Relaxed structures from a DFT study of interstitial H in amorphous Sn-Zn oxide (Sn:Zn = 1:2)

They can include metastable forms and reference structures, such as a clean host or a free molecule. Learned potentials proposed many of the starting structures, and made any amorphous part.

A periodic cell (HO88Sn22Zn44, charge +1), relaxed in r2SCAN:
155
Lattice="12.3566 0 0 0 12.3566 0 0 0 12.3566" pbc="T T T"
O 8.337 0.818 0.039
Zn 4.056 10.893 0.106
Zn 2.819 1.689 0.241
Zn 10.641 5.822 0.257
Zn 6.383 1.057 0.431
O 2.181 7.666 0.414
O 0.864 1.529 0.59
O 4.803 2.277 0.556
Zn 6.461 9.494 0.625
O 5.788 11.593 0.619
Zn 11.485 2.455 0.682
O 4.517 9.039 0.668
O 7.208 4.342 0.793
O 4.293 5.564 0.899
Zn 11.281 9.171 0.931
Sn 7.693 6.376 0.988
O 2.694 11.894 1.094
O 11.64 7.221 1.208
O 8.18 8.446 1.184
Sn 0.498 11.968 1.205
O 0.88 4.449 1.334
O 9.677 2.721 1.487
Zn 1.112 6.356 1.512
O 0.425 10.05 1.842
O 11.015 0.213 2.026
Sn 9.039 0.851 2.026
O 9.463 5.826 1.979
Zn 2.08 8.999 1.981
O 7.129 1.58 2.293
Zn 6.375 11.677 2.532
O 2.832 1.949 2.608
Zn 4.784 2.281 2.625
Zn 7.244 3.526 2.591
O 8.357 11.394 2.568
O 6.659 6.363 2.669
O 10.436 9.128 2.744
Zn 4.861 5.553 2.772
O 6.41 9.692 2.808
Zn 10.186 4.014 2.897
Sn 1.512 3.428 2.967
Sn 8.413 9.371 2.992
Sn 10.743 7.078 3.118
O 1.286 7.57 3.099
Sn 2.975 12.164 3.127
O 4.901 0.353 3.235
O 12.001 2.608 3.158
O 2.771 4.976 3.158
O 0.974 12.293 3.221
O 3.114 10.059 3.389
Zn 4.854 8.911 3.469
O 5.487 3.816 3.565
O 11.463 5.302 3.615
O 4.34 7.12 3.922
Sn 11.665 0.811 4.048
O 8.515 3.946 4.045
Zn 11.961 9.859 3.986
O 9.535 1.198 4.144
Zn 7.791 5.817 4.137
O 8.854 7.476 4.097
Sn 2.467 6.558 4.32
O 11.053 11.396 4.87
O 1.49 3.238 5.048
O 11.323 7.996 4.97
O 8.515 9.921 4.97
Zn 5.21 0.687 5.146
Zn 12.027 4.53 5.249
Zn 9.112 11.751 5.168
O 3.063 12.076 5.214
O 4.843 9.337 5.499
O 6.745 2.168 5.621
Sn 8.717 2.535 5.602
Sn 5.455 3.834 5.65
O 1.138 5.866 5.608
Sn 2.879 10.018 5.574
O 4.131 2.225 5.664
O 6.572 5.576 5.666
O 0.851 9.951 5.673
Zn 2.186 1.453 5.825
O 10.56 3.342 5.844
O 6.5 11.793 5.793
O 0.234 0.926 5.939
O 3.848 5.153 5.866
O 2.601 7.99 5.899
Sn 9.492 8.285 5.931
Zn 4.555 7.36 6.051
Zn 6.595 9.885 6.087
Zn 0.563 7.822 6.219
Sn 2.185 4.366 6.664
Zn 12.099 11.258 6.679
O 8.864 0.578 6.779
O 9.202 6.413 6.782
O 7.597 8.42 6.886
Zn 11.905 2.334 7.06
O 8.339 3.659 7.307
O 0.2 4.194 7.284
Zn 10.005 4.683 7.276
Sn 7.176 6.513 7.318
O 10.3 9.505 7.304
Sn 6.918 0.237 7.566
O 3.183 10.505 7.621
H 3.825 11.261 7.597
Zn 4.366 2.138 7.691
O 2.472 2.587 7.725
O 5.564 3.644 7.768
O 5.268 7.061 7.822
O 12.292 7.102 7.881
O 4.823 0.312 8.032
Zn 10.099 0.375 8.439
O 10.638 2.176 8.441
O 2.346 5.348 8.445
O 7.04 10.738 8.361
O 11.919 11.746 8.549
Zn 8.732 9.782 8.572
Zn 11.136 8.314 8.716
Sn 0.342 5.461 8.942
Sn 7.253 3.362 8.991
Zn 3.794 6.475 8.95
O 7.198 1.375 9.119
O 10.646 5.051 9.123
O 7.536 5.604 9.063
Zn 3.372 9.588 9.26
Zn 3.826 0.153 9.646
Zn 2.295 2.909 9.644
O 9.364 8.198 9.577
O 9.555 11.348 9.706
Zn 9.295 6.246 9.832
O 0.478 3.572 9.941
O 0.06 9.078 10.006
Zn 6.209 10.564 10.082
Sn 10.769 3.16 10.155
O 3.181 8.03 10.208
Sn 11.455 10.775 10.307
O 8.769 3.405 10.402
O 4.35 10.835 10.444
O 2.508 1.096 10.511
Zn 6.369 5.891 10.531
O 6.114 3.809 10.635
O 4.377 5.803 10.687
O 0.586 6.155 10.807
Zn 0.615 0.993 10.879
Zn 1.26 7.939 10.988
O 11.148 1.46 11.16
O 7.476 10.001 11.333
O 2.789 3.527 11.483
Zn 8.932 8.617 11.502
Zn 8.715 11.55 11.482
O 0.443 11.49 11.587
O 9.015 6.552 11.734
Zn 0.947 4.437 11.757
Sn 4.645 4.089 11.94
O 11.116 4.118 11.948
O 10.308 10.073 11.915
O 6.28 7.14 11.98
Sn 4.125 7.3 12.105
Zn 8.456 3.127 12.26

A periodic cell (HO88Sn22Zn44, charge +1), relaxed in HSE06:
155
Lattice="12.3566 0 0 0 12.3566 0 0 0 12.3566" pbc="T T T"
O 8.355 0.802 0.06
Zn 4.06 10.887 0.116
Zn 2.81 1.696 0.223
Zn 10.631 5.828 0.272
Zn 6.396 1.06 0.434
O 2.192 7.647 0.412
O 4.803 2.292 0.542
O 0.859 1.52 0.587
Zn 6.464 9.465 0.636
O 5.788 11.599 0.608
Zn 11.475 2.449 0.652
O 4.521 9.025 0.651
O 7.247 4.345 0.796
O 4.304 5.55 0.884
Sn 7.696 6.37 1
Zn 11.281 9.174 0.952
O 2.692 11.892 1.104
O 11.632 7.219 1.235
O 8.182 8.433 1.211
Sn 0.502 11.975 1.209
O 0.878 4.436 1.33
O 9.691 2.711 1.501
Zn 1.107 6.351 1.528
O 0.43 10.066 1.814
O 11.02 0.225 2.035
Sn 9.043 0.851 2.035
O 9.46 5.836 1.99
Zn 2.059 8.998 1.983
O 7.14 1.572 2.293
Zn 6.376 11.674 2.51
O 2.821 1.952 2.607
Zn 4.767 2.282 2.611
Zn 7.243 3.521 2.594
O 8.365 11.393 2.559
O 6.664 6.34 2.669
Zn 4.86 5.549 2.765
O 10.432 9.125 2.762
O 6.417 9.691 2.816
Zn 10.185 4.014 2.913
Sn 1.513 3.426 2.961
Sn 8.416 9.382 2.996
O 2.748 4.985 3.144
Sn 10.723 7.08 3.125
O 1.297 7.568 3.104
Sn 2.971 12.163 3.129
O 4.893 0.349 3.229
O 12.014 2.616 3.193
O 0.976 12.306 3.211
O 3.11 10.065 3.389
Zn 4.846 8.918 3.473
O 5.48 3.811 3.56
O 11.451 5.32 3.625
O 4.334 7.118 3.917
Sn 11.67 0.814 4.04
O 8.515 3.942 4.05
Zn 11.92 9.844 4.046
Zn 7.791 5.816 4.145
O 8.849 7.485 4.099
O 9.544 1.202 4.157
Sn 2.471 6.556 4.313
O 11.065 11.419 4.884
O 1.51 3.253 5.04
O 11.302 7.995 4.977
O 8.521 9.925 4.965
Zn 5.268 0.718 5.117
Zn 12.044 4.516 5.233
Zn 9.131 11.754 5.199
O 3.04 12.069 5.199
O 4.828 9.346 5.493
O 6.755 2.193 5.584
Sn 8.718 2.537 5.604
Sn 5.458 3.835 5.641
O 1.156 5.866 5.599
Sn 2.874 10.023 5.563
O 4.151 2.223 5.653
O 6.576 5.56 5.677
O 0.86 9.96 5.688
Zn 2.201 1.467 5.809
O 10.547 3.356 5.849
O 6.498 11.801 5.832
O 0.239 0.944 5.927
O 3.85 5.139 5.856
O 2.595 8 5.874
Sn 9.466 8.28 5.932
Zn 4.54 7.37 6.045
Zn 6.587 9.888 6.063
Zn 0.563 7.806 6.215
Sn 2.191 4.372 6.657
Zn 12.167 11.319 6.68
O 8.847 0.58 6.799
O 9.172 6.419 6.778
O 7.568 8.409 6.856
Zn 11.899 2.353 7.05
O 8.341 3.631 7.316
O 0.214 4.201 7.271
Zn 9.98 4.691 7.274
Sn 7.157 6.516 7.314
O 10.263 9.476 7.307
Sn 6.918 0.215 7.601
O 3.189 10.503 7.608
H 3.828 11.256 7.586
Zn 4.381 2.134 7.668
O 2.492 2.605 7.709
O 5.581 3.637 7.753
O 5.258 7.054 7.809
O 12.294 7.094 7.881
O 4.828 0.314 8.045
O 10.659 2.169 8.45
O 2.338 5.356 8.428
O 7.048 10.737 8.401
Zn 10.109 0.374 8.459
Zn 8.74 9.779 8.593
O 11.923 11.734 8.563
Zn 11.137 8.311 8.708
Sn 0.341 5.456 8.926
Sn 7.248 3.364 8.987
Zn 3.788 6.472 8.956
O 7.176 1.388 9.118
O 10.647 5.053 9.113
O 7.523 5.61 9.05
Zn 3.372 9.594 9.26
Zn 3.815 0.146 9.646
Zn 2.275 2.908 9.627
O 9.368 8.185 9.584
O 9.576 11.342 9.727
Zn 9.283 6.237 9.834
O 0.467 3.581 9.928
O 0.059 9.077 10.006
Sn 10.765 3.176 10.142
Zn 6.208 10.563 10.117
O 3.19 8.031 10.209
Sn 11.459 10.758 10.311
O 8.767 3.407 10.387
O 4.342 10.835 10.445
O 2.494 1.103 10.494
Zn 6.38 5.882 10.548
O 6.104 3.816 10.629
O 4.382 5.811 10.692
O 0.587 6.147 10.781
Zn 0.601 0.986 10.875
Zn 1.274 7.921 10.972
O 11.143 1.494 11.154
O 7.48 9.991 11.354
O 2.789 3.53 11.467
Zn 8.93 8.605 11.503
Zn 8.743 11.523 11.517
O 0.408 11.503 11.595
Zn 0.94 4.442 11.746
O 9.004 6.547 11.743
Sn 4.631 4.088 11.921
O 11.098 4.129 11.935
O 10.315 10.051 11.913
O 6.28 7.126 12.001
Sn 4.125 7.289 12.108
Zn 8.497 3.144 12.262

A periodic cell (HO88Sn22Zn44, charge +1), relaxed in r2SCAN:
155
Lattice="12.3566 0 0 0 12.3566 0 0 0 12.3566" pbc="T T T"
Zn 4.053 10.949 0.04
O 8.277 0.828 0.05
Zn 10.601 5.821 0.255
O 0.873 1.512 0.527
Zn 2.829 1.711 0.451
O 2.198 7.707 0.472
Zn 6.462 9.593 0.46
Zn 6.346 0.956 0.551
O 4.841 2.24 0.618
Zn 11.474 2.417 0.677
O 7.196 4.357 0.774
O 5.773 11.475 0.811
O 4.281 5.492 0.892
O 4.588 8.971 0.855
Zn 11.24 9.205 0.909
Sn 7.639 6.407 0.961
O 2.703 11.892 1.107
O 11.614 7.24 1.159
O 7.978 8.538 1.214
Sn 0.495 11.984 1.202
O 0.966 4.468 1.307
O 9.651 2.716 1.465
Zn 1.069 6.374 1.477
O 0.37 10.079 1.869
O 11.013 0.247 2.009
Sn 9.021 0.842 2.043
O 9.412 5.882 1.962
Zn 2.008 9.035 2.029
O 7.123 1.572 2.352
O 8.314 11.371 2.542
O 2.832 1.986 2.58
Zn 7.23 3.525 2.564
O 6.584 6.401 2.629
Zn 4.794 2.243 2.734
O 10.389 9.127 2.702
Zn 10.147 4.044 2.836
Zn 4.794 5.542 2.787
Zn 6.352 11.617 2.765
Sn 1.535 3.47 2.967
Zn 4.764 8.864 2.958
Sn 8.385 9.369 3.026
O 12.025 2.629 3.115
Sn 10.751 7.111 3.1
O 1.157 7.59 3.079
O 2.766 5.041 3.205
Sn 2.973 12.059 3.172
O 0.99 12.328 3.211
O 4.859 0.345 3.318
O 3.133 10.018 3.386
O 6.406 9.702 3.451
O 5.497 3.836 3.57
O 11.441 5.31 3.55
O 4.283 7.211 3.844
Sn 11.683 0.854 4.045
O 8.5 3.988 4.021
Zn 11.971 9.884 3.998
O 9.546 1.227 4.117
Zn 7.762 5.855 4.055
O 8.857 7.483 4.096
Sn 2.401 6.667 4.297
O 11.338 8.046 4.943
O 11.095 11.439 4.86
O 1.478 3.279 5.035
O 8.64 9.95 4.992
Zn 12.016 4.528 5.182
Zn 9.155 11.794 5.183
Zn 5.025 0.538 5.331
O 3.064 12.048 5.275
O 4.133 2.257 5.631
Sn 8.73 2.589 5.584
Sn 5.46 3.835 5.643
O 6.517 5.654 5.614
O 1.088 5.887 5.563
Zn 6.596 9.85 5.646
O 6.598 11.82 5.648
O 6.778 2.216 5.697
O 0.87 9.967 5.701
Zn 2.211 1.507 5.847
O 10.593 3.313 5.809
O 0.273 0.958 5.94
O 3.887 5.212 5.881
Zn 4.614 7.303 5.902
O 2.572 7.965 5.922
Sn 9.525 8.312 5.93
Sn 2.912 10.029 5.895
O 4.795 9.3 5.982
Zn 0.55 7.87 6.248
Sn 2.172 4.445 6.62
O 8.916 0.651 6.744
O 9.401 6.4 6.745
Zn 12.174 11.299 6.7
O 7.568 8.301 6.764
Zn 11.941 2.345 7.073
Sn 7.421 6.355 7.221
O 8.347 3.87 7.259
O 0.166 4.245 7.284
Zn 10.174 4.644 7.309
O 10.303 9.514 7.329
Sn 6.944 0.258 7.46
Zn 4.392 2.251 7.74
O 2.49 2.68 7.66
O 4.913 0.441 7.835
O 5.603 3.749 7.772
O 5.296 7.085 7.88
O 12.312 7.137 7.915
O 2.796 10.582 7.87
H 5.487 8.033 7.976
O 7.071 10.792 8.322
Zn 10.082 0.447 8.444
O 10.621 2.267 8.426
O 2.331 5.439 8.378
Zn 8.718 9.828 8.547
O 11.896 11.792 8.555
Zn 11.122 8.322 8.73
O 7.348 1.4 9.01
Sn 7.305 3.373 8.965
Sn 0.368 5.492 8.965
Zn 3.702 6.51 9.046
Zn 3.437 12.148 8.967
O 7.548 5.647 9.069
O 10.675 5.097 9.189
Zn 3.154 9.561 9.347
O 9.329 8.213 9.54
Zn 2.26 2.762 9.608
O 9.555 11.393 9.689
O 0.51 3.598 9.928
Zn 9.295 6.269 9.865
Zn 6.096 10.665 9.941
O 2.396 0.903 10.084
O 0.033 9.07 10.058
Sn 10.801 3.184 10.182
O 3.213 8.012 10.322
Sn 11.434 10.792 10.298
O 8.794 3.445 10.406
O 4.284 10.848 10.435
Zn 6.308 5.86 10.483
O 6.138 3.794 10.613
O 4.333 5.739 10.705
Zn 0.649 0.923 10.809
O 0.696 6.139 10.834
O 11.178 1.459 11.138
Zn 1.225 7.956 11.072
O 7.423 10.067 11.188
Zn 8.884 8.678 11.437
Zn 8.666 11.611 11.411
O 2.827 3.339 11.47
O 0.416 11.451 11.61
Zn 1.01 4.38 11.745
O 8.994 6.643 11.754
Sn 4.659 4.007 11.929
O 6.243 7.139 11.918
O 10.252 10.087 11.894
O 11.156 4.128 11.977
Zn 8.398 3.08 12.24
Sn 4.127 7.256 12.162

A periodic cell (HO88Sn22Zn44, charge +1), relaxed in HSE06:
155
Lattice="12.3566 0 0 0 12.3566 0 0 0 12.3566" pbc="T T T"
O 8.297 0.813 0.075
Zn 4.067 10.952 0.053
Zn 10.59 5.824 0.268
O 0.862 1.505 0.518
Zn 2.818 1.736 0.472
O 2.21 7.683 0.467
Zn 6.467 9.582 0.476
Zn 6.359 0.959 0.561
O 4.853 2.256 0.614
Zn 11.459 2.411 0.636
O 7.239 4.36 0.784
O 4.591 8.956 0.842
O 5.784 11.476 0.82
O 4.296 5.476 0.879
Zn 11.236 9.21 0.929
Sn 7.641 6.402 0.978
O 2.701 11.897 1.109
O 11.603 7.239 1.18
O 7.974 8.527 1.244
Sn 0.499 11.995 1.204
O 0.95 4.463 1.301
O 9.666 2.707 1.477
Zn 1.058 6.374 1.49
O 0.37 10.1 1.856
O 11.024 0.257 2.021
O 9.41 5.891 1.975
Zn 1.992 9.033 2.008
Sn 9.031 0.844 2.056
O 7.137 1.556 2.363
O 2.817 2.022 2.558
Zn 7.228 3.514 2.569
O 6.59 6.376 2.635
O 8.334 11.374 2.551
Zn 4.768 2.248 2.742
O 10.385 9.12 2.718
Zn 4.791 5.533 2.786
Zn 6.364 11.637 2.769
Zn 10.15 4.035 2.861
Sn 1.527 3.486 2.96
Zn 4.77 8.866 2.964
Sn 8.388 9.378 3.034
Sn 10.731 7.11 3.105
O 1.156 7.603 3.081
O 12.034 2.64 3.152
O 2.736 5.066 3.184
Sn 2.972 12.024 3.166
O 1.007 12.35 3.199
O 4.833 0.344 3.314
O 3.134 10.008 3.347
O 6.415 9.712 3.448
O 5.495 3.831 3.578
O 11.433 5.327 3.56
O 4.274 7.206 3.84
Sn 11.695 0.857 4.036
O 8.5 3.975 4.029
Zn 11.951 9.871 4.028
O 9.566 1.234 4.128
Zn 7.765 5.848 4.069
O 8.853 7.488 4.1
Sn 2.395 6.681 4.28
O 11.319 8.041 4.948
O 11.116 11.456 4.862
O 1.501 3.302 5.022
O 8.652 9.95 4.988
Zn 12.032 4.528 5.177
Zn 9.177 11.795 5.191
Zn 5.007 0.518 5.335
O 3.056 12.022 5.262
O 4.147 2.254 5.619
Sn 8.733 2.586 5.594
Sn 5.474 3.828 5.644
O 6.536 5.631 5.636
O 1.11 5.893 5.553
Zn 6.583 9.859 5.636
O 6.789 2.225 5.695
O 0.88 9.969 5.716
O 6.592 11.825 5.659
Zn 2.218 1.53 5.825
O 10.58 3.337 5.816
O 0.281 0.977 5.925
O 3.902 5.196 5.875
Zn 4.586 7.304 5.897
O 2.566 7.97 5.904
Sn 9.505 8.308 5.927
Sn 2.905 10.026 5.922
O 4.776 9.305 5.962
Zn 0.545 7.853 6.244
Sn 2.185 4.459 6.609
O 9.357 6.411 6.749
O 7.548 8.31 6.745
Zn 12.214 11.334 6.699
O 8.907 0.647 6.751
Zn 11.939 2.369 7.057
Sn 7.39 6.388 7.229
O 8.355 3.823 7.276
O 0.186 4.254 7.266
Zn 10.14 4.658 7.305
O 10.276 9.488 7.328
Sn 6.945 0.257 7.459
O 2.509 2.705 7.642
Zn 4.402 2.252 7.72
O 4.916 0.44 7.815
O 5.613 3.744 7.765
O 5.289 7.098 7.87
O 12.304 7.127 7.912
O 2.809 10.564 7.881
H 5.473 8.044 7.956
O 7.08 10.809 8.333
O 10.647 2.25 8.43
O 2.324 5.456 8.358
Zn 10.093 0.438 8.458
Zn 8.724 9.832 8.558
O 11.892 11.764 8.564
Zn 11.117 8.317 8.725
Sn 0.366 5.484 8.944
O 7.309 1.405 9.001
Sn 7.297 3.369 8.96
Zn 3.445 12.152 8.955
O 7.532 5.65 9.051
Zn 3.698 6.5 9.058
O 10.676 5.096 9.175
Zn 3.182 9.576 9.383
O 9.322 8.199 9.54
Zn 2.24 2.763 9.588
O 9.571 11.385 9.711
O 0.5 3.605 9.913
Zn 9.28 6.257 9.866
O 2.365 0.906 10.034
Zn 6.118 10.684 9.957
O 0.021 9.061 10.069
Sn 10.797 3.195 10.162
O 3.23 8.008 10.334
Sn 11.434 10.773 10.303
O 8.791 3.44 10.389
O 4.298 10.868 10.44
Zn 6.323 5.842 10.507
O 6.133 3.793 10.614
O 4.341 5.738 10.712
Zn 0.638 0.914 10.802
O 0.698 6.128 10.803
O 11.172 1.487 11.125
Zn 1.241 7.932 11.056
O 7.426 10.061 11.205
Zn 8.879 8.664 11.43
O 2.829 3.333 11.461
Zn 8.696 11.584 11.451
O 0.381 11.461 11.617
Zn 1.002 4.384 11.732
O 8.98 6.635 11.761
Sn 4.647 3.999 11.915
O 6.244 7.118 11.941
O 10.253 10.067 11.894
O 11.134 4.137 11.956
Zn 8.433 3.094 12.24
Sn 4.135 7.242 12.168

A periodic cell (HO88Sn22Zn44, charge -1), relaxed in r2SCAN:
155
Lattice="12.3566 0 0 0 12.3566 0 0 0 12.3566" pbc="T T T"
O 8.274 0.863 0.007
Zn 10.618 5.808 0.278
Zn 6.28 1.071 0.419
O 2.134 7.59 0.414
O 0.99 1.587 0.517
Zn 6.379 9.462 0.649
O 4.738 2.312 0.658
Zn 11.53 2.419 0.703
O 7.023 4.355 0.657
O 5.805 11.583 0.691
O 4.278 9.083 0.795
O 4.27 5.545 0.874
Zn 11.328 9.222 0.947
Sn 7.667 6.413 0.989
Sn 0.608 12.006 1.119
O 2.77 11.952 1.111
O 11.594 7.229 1.221
O 0.97 4.465 1.34
O 8.293 8.454 1.26
O 9.643 2.751 1.423
Zn 1.075 6.382 1.53
O 0.584 10.059 1.557
O 11.051 0.288 1.925
Zn 2.234 9.06 1.894
Sn 9.036 0.879 1.989
O 9.424 5.801 1.986
O 7.128 1.609 2.269
Zn 7.166 3.553 2.549
Zn 6.373 11.689 2.582
Zn 4.72 2.239 2.679
O 6.635 6.267 2.659
O 8.381 11.449 2.699
Zn 10.175 4.021 2.848
Zn 4.78 5.561 2.768
O 10.521 9.192 2.808
O 6.43 9.67 2.805
O 2.795 1.919 2.904
Sn 1.535 3.459 2.99
Sn 8.448 9.402 3.031
O 12.02 2.617 3.1
Sn 10.748 7.108 3.122
O 1.254 7.677 3.07
O 2.75 5.056 3.233
Sn 2.967 12.13 3.18
O 0.945 12.213 3.195
O 4.901 0.331 3.325
O 3.108 10.083 3.503
O 5.443 3.814 3.556
O 11.455 5.314 3.599
Zn 4.828 9.057 3.578
O 4.324 7.189 3.9
Sn 11.672 0.81 3.992
O 8.5 3.95 3.995
O 9.568 1.264 4.067
Zn 7.815 5.825 4.093
O 8.891 7.471 4.092
Zn 11.924 9.829 4.203
Sn 2.415 6.701 4.316
O 11.029 11.446 4.891
O 11.34 7.993 5.024
O 8.527 9.891 5.03
O 1.424 3.315 5.07
Zn 9.056 11.78 5.104
Zn 5.106 0.576 5.289
Zn 12.004 4.588 5.256
O 3.065 12.106 5.299
Sn 8.729 2.562 5.559
Sn 5.445 3.827 5.635
O 6.536 5.597 5.597
O 1.127 5.934 5.624
O 4.875 9.355 5.639
O 4.156 2.234 5.7
O 6.783 2.243 5.675
Zn 2.208 1.52 5.815
O 10.553 3.33 5.848
O 0.842 9.999 5.814
O 6.576 11.803 5.766
O 0.251 0.966 5.908
O 3.871 5.169 5.896
Zn 4.651 7.296 5.921
O 2.617 8.031 5.938
Sn 2.914 10.095 5.885
Sn 9.488 8.25 5.974
Zn 0.592 7.893 6.324
Zn 6.644 9.859 6.274
Sn 2.169 4.428 6.646
O 8.921 0.662 6.673
O 9.445 6.333 6.748
Zn 12.103 11.376 6.741
O 7.561 8.123 6.804
Zn 11.926 2.324 7.075
O 8.251 4.002 7.349
O 0.153 4.255 7.303
Sn 7.469 6.131 7.262
Zn 10.168 4.569 7.396
O 10.277 9.457 7.362
Sn 6.973 0.23 7.574
O 2.454 2.633 7.668
Zn 4.375 2.249 7.774
O 5.59 3.748 7.797
O 5.208 6.953 7.764
O 3.031 10.547 7.864
O 0.035 7.151 7.991
O 5.022 0.517 8.062
H 5.513 7.798 8.164
O 7.073 10.646 8.227
O 10.605 2.358 8.44
Zn 9.918 0.573 8.53
O 2.365 5.304 8.475
O 11.822 11.894 8.58
Zn 8.763 9.788 8.658
Zn 11.138 8.298 8.789
O 7.697 1.434 8.944
Sn 0.377 5.472 9.006
Sn 7.227 3.4 9.089
Zn 3.814 6.312 9.111
O 10.681 5.123 9.232
O 7.402 5.751 9.225
Zn 3.636 12.111 9.206
Zn 3.379 9.414 9.299
Zn 2.397 2.918 9.609
O 9.382 8.197 9.654
O 9.495 11.408 9.717
Zn 9.218 6.221 9.916
Zn 6.108 9.751 9.885
O 0.536 3.559 9.962
O 0.02 9.138 10.063
Sn 10.8 3.23 10.234
Zn 6.366 7.227 10.223
O 2.574 1.035 10.294
O 3.125 7.854 10.283
Sn 11.409 10.857 10.326
O 4.364 10.732 10.419
O 8.79 3.563 10.452
O 6.018 3.054 10.647
Zn 0.67 1.043 10.738
O 4.818 5.857 10.697
O 0.627 6.136 10.862
Zn 1.2 7.965 11.035
O 11.181 1.488 11.137
O 7.425 9.99 11.344
O 2.99 3.609 11.36
Zn 8.477 11.598 11.393
O 0.469 11.591 11.497
Zn 8.958 8.702 11.58
Zn 1.112 4.417 11.773
O 8.994 6.592 11.792
Sn 4.933 4.128 11.913
O 10.32 10.131 11.946
O 11.213 4.133 12.014
Zn 8.329 3.032 12.229
Sn 4.092 7.296 12.163
O 6.237 7.434 12.23
Zn 2.926 1.71 12.324
Zn 4.093 10.949 12.353

A periodic cell (HO88Sn22Zn44, charge -1), relaxed in HSE06:
155
Lattice="12.3566 0 0 0 12.3566 0 0 0 12.3566" pbc="T T T"
O 8.288 0.857 0.026
Zn 4.102 10.942 0.005
Zn 10.614 5.811 0.293
Zn 6.288 1.069 0.431
O 2.151 7.58 0.419
O 0.99 1.579 0.508
O 4.74 2.322 0.646
Zn 11.517 2.406 0.668
O 7.036 4.351 0.655
Zn 6.384 9.439 0.655
O 5.807 11.586 0.692
O 4.304 9.068 0.768
O 4.283 5.54 0.867
Sn 7.665 6.402 0.993
Zn 11.318 9.231 0.972
O 2.765 11.943 1.119
Sn 0.618 12.014 1.115
O 11.588 7.23 1.249
O 0.974 4.459 1.345
O 8.281 8.444 1.284
O 9.653 2.745 1.43
Zn 1.075 6.383 1.543
O 0.589 10.072 1.514
O 11.057 0.302 1.927
Zn 2.212 9.056 1.902
Sn 9.04 0.882 1.998
O 9.418 5.804 1.994
O 7.139 1.602 2.272
Zn 7.161 3.549 2.552
Zn 6.377 11.688 2.574
Zn 4.702 2.234 2.672
O 6.644 6.233 2.656
O 8.393 11.448 2.689
Zn 4.783 5.553 2.768
O 10.508 9.183 2.824
O 6.435 9.674 2.824
O 2.781 1.917 2.913
Zn 10.173 4.018 2.859
Sn 1.536 3.458 2.988
Sn 8.444 9.409 3.035
O 12.034 2.62 3.13
Sn 10.722 7.106 3.126
O 1.275 7.669 3.078
O 2.738 5.056 3.228
Sn 2.962 12.119 3.174
O 0.947 12.219 3.181
O 4.887 0.324 3.316
O 3.108 10.085 3.49
O 5.438 3.802 3.56
O 11.439 5.33 3.608
Zn 4.824 9.061 3.591
O 4.327 7.184 3.91
Sn 11.679 0.811 3.979
O 8.501 3.939 3.999
O 9.581 1.267 4.069
Zn 7.816 5.817 4.1
O 8.884 7.472 4.093
Sn 2.427 6.695 4.313
Zn 11.88 9.818 4.262
O 11.042 11.468 4.897
O 11.318 7.987 5.03
O 8.539 9.89 5.024
O 1.437 3.332 5.065
Zn 9.073 11.781 5.118
Zn 12.019 4.584 5.245
Zn 5.101 0.562 5.277
O 3.056 12.093 5.285
Sn 8.732 2.56 5.558
Sn 5.452 3.82 5.632
O 6.544 5.573 5.606
O 1.147 5.937 5.618
O 4.859 9.372 5.644
O 4.172 2.228 5.691
O 6.797 2.255 5.671
Zn 2.219 1.537 5.791
O 0.849 10.005 5.831
O 6.574 11.81 5.783
O 0.257 0.982 5.895
O 10.539 3.341 5.854
O 3.874 5.149 5.891
Zn 4.634 7.312 5.931
O 2.613 8.039 5.917
Sn 2.908 10.096 5.89
Sn 9.462 8.241 5.971
Zn 0.593 7.875 6.321
Zn 6.633 9.867 6.292
Sn 2.175 4.434 6.642
O 8.915 0.671 6.676
O 9.421 6.337 6.746
Zn 12.159 11.422 6.746
O 7.538 8.107 6.779
Zn 11.923 2.345 7.06
O 0.162 4.266 7.291
Sn 7.46 6.126 7.259
O 8.248 4.001 7.355
Zn 10.153 4.577 7.396
O 10.246 9.424 7.36
Sn 6.975 0.235 7.576
O 2.472 2.652 7.656
Zn 4.388 2.249 7.753
O 5.605 3.742 7.783
O 5.195 6.95 7.761
O 3.028 10.54 7.857
O 0.034 7.143 7.992
O 5.033 0.522 8.062
H 5.509 7.782 8.17
O 7.089 10.662 8.226
O 10.623 2.353 8.447
Zn 9.93 0.572 8.542
O 2.356 5.312 8.462
O 11.828 11.88 8.596
Zn 8.767 9.786 8.672
Zn 11.133 8.29 8.784
O 7.681 1.446 8.932
Sn 0.376 5.469 8.995
Sn 7.228 3.404 9.08
Zn 3.803 6.316 9.117
O 10.684 5.127 9.226
O 7.397 5.749 9.208
Zn 3.641 12.119 9.201
Zn 3.408 9.422 9.308
Zn 2.382 2.929 9.599
O 9.381 8.187 9.663
O 9.513 11.404 9.731
Zn 9.204 6.215 9.924
Zn 6.114 9.764 9.893
O 0.529 3.57 9.95
O 0.007 9.131 10.07
Sn 10.799 3.247 10.223
Zn 6.357 7.225 10.224
O 2.559 1.049 10.279
O 3.127 7.859 10.29
Sn 11.407 10.838 10.331
O 8.792 3.559 10.439
O 4.36 10.752 10.419
O 6.018 3.093 10.632
Zn 0.653 1.035 10.722
O 4.801 5.86 10.707
O 0.632 6.13 10.842
Zn 1.214 7.951 11.026
O 11.175 1.518 11.128
O 2.995 3.617 11.353
O 7.429 9.989 11.358
Zn 8.506 11.581 11.42
O 0.434 11.605 11.499
Zn 8.949 8.692 11.584
Zn 1.107 4.422 11.769
O 8.99 6.585 11.805
Sn 4.932 4.132 11.908
O 10.319 10.119 11.946
O 11.208 4.142 12.002
Zn 8.348 3.039 12.227
Sn 4.099 7.289 12.161
O 6.244 7.402 12.238
Zn 2.921 1.733 12.293
